Calculated properties

## arsenopyrite-type RuAsS, at T = 600 K
r²SCAN results
frequency ω at which the normalized cumulative κL reaches 50%: 95 cm^-1
frequency ω at which the normalized cumulative κL reaches 90%: 169 cm^-1

## GaCrO3 (space group C2/c, no. 15), at T = 600 K
r2SCAN+U results
frequency ω at which the normalized cumulative κL reaches 50%: 75 cm^-1
frequency ω at which the normalized cumulative κL reaches 90%: 203 cm^-1